formula, symmetry, case, method, remark, result, observed
AgPd8, I4/mmm, +1.2% biaxial strain in the (001) plane, SevenNet-l3i5 (machine-learned potential), -, cell volume per atom 15.8 A^3/atom, -
ZnSnPb5Se7, R3m, -, DFT (r2SCAN), -, cell volume per atom 27.8 A^3/atom, -
WTiCSi, R3m, on the lattice of ZrWCSi, LAK, -, electronic DOS in a window of about ±0.2 eV centered on the Fermi energy 0.478 states/eV per atom; average band velocity magnitude at EF 3.623 10⁵ m/s, -
ZnPt2CaSi, P4/nmm, -, AM05, -, electronic DOS in a window of about ±0.2 eV centered on the Fermi energy 0.456 states/eV per atom, -
VNbBr6, Fm-3m, at 3 GPa, DFT (r2SCAN), -, net magnetization 0.25 μB/atom, -
AlPSiS, P3m1, -, rev-vdW-DF2, without LO-TO splitting, top zone-centre optical mode 518 cm⁻¹, -
Sr2NiI, P21/m, -, DFT (PBEsol), -, cell volume per atom 31.7 A^3/atom, -
CdPb3SeTe3, Cm, "+3% biaxial strain in the (001) plane, other dimensions held", hybrid DFT (HSE06), -, theoretical electronic band gap 1.24 eV, -
FeGaZn, Pmmm, -, MACE-MPA-0 (machine-learned potential), -, polycrystalline shear modulus in the Voigt-Reuss-Hill approximation 55.46 GPa; E_Hill 141.9 GPa; νH 0.280; vL (polycrystal) 5.212 km/s; transverse sound velocity vt of the polycrystalline aggregate 2.883 km/s; θD^el 380.8 K, -
NaCl-type CeS, -, -, DFT (r2SCAN), -, B0 91 GPa, "bulk modulus 82 GPa (powder, isothermal, static compression)"
ordered Cd2SnS1.5Se1.5, Cm, -, DFT (PBEsol), -, θD^el 253.7 K, -
Li3CeSb2, P-3m1, +2.4% shear strain between [11-20] and [1-100], r2SCAN+SOC, -, net magnetization 0.17 μB/atom, -